Computed values

* monoclinic HfO2 (P21/c), interstitial Ta, charge +2, spin 1/2, about C1 symmetry, nucleus: Hf with 7 O at 2.05 to 2.25 Å, 3.83 Å from the atom with the most spin: HSE06 atomic spin population (Voronoi partitioning) 0.002 electrons, atomic d spin population ρ<sub>d</sub> (PAW sphere) 0.002 electrons
* Si-I, Ta<sub>i</sub> center, charge +1, spin 1, about C3v symmetry, nucleus: Si with 4 Si at 2.35 to 2.36 Å, 4.52 Å from the atom with the most spin, mean of 3 alike: HSE06 (remark: the ground state is unsure; sensitive to the k-mesh) atomic spin population (Voronoi partitioning) 0.004 electrons, spin-up minus spin-down s occupation in the atom's PAW sphere -0.001 electrons, site-projected net spin of p character (PAW sphere) -0.004 electrons, atomic d spin population ρ<sub>d</sub> (PAW sphere) 0.002 electrons
* 4H-SiC (P63mc), interstitial Ti, 4H polytype, charge +2, spin 1, about C3v symmetry, nucleus: C with 4 Si at 1.87 to 2.05 Å and 1 Ti at 2.09 Å, 2.09 Å from the atom with the most spin, mean of 3 alike: r²SCAN on HSE06 geometries atomic spin population (Voronoi partitioning) 0.096 electrons
* low quartz (SiO<sub>2</sub>), Pb<sub>Si</sub> center, charge +1, spin 1/2, about C1 symmetry, nucleus: Si with 4 O at 1.60 to 1.64 Å, 3.79 Å from the atom with the most spin: HSE06 (remark: HSE06, which gave the structure, may spread the hole too far) atomic spin population (Voronoi partitioning) -0.001 electrons, site-projected net spin of p character (PAW sphere) -0.001 electrons
* beta-Si<sub>3</sub>N<sub>4</sub>, Fe<sub>i</sub> center, charge +1, spin 3/2, about S6 symmetry, nucleus: Si with 4 N at 1.72 to 1.76 Å, 3.47 Å from the atom with the most spin, mean of 6 alike: HSE06 atomic spin population (Voronoi partitioning) 0.001 electrons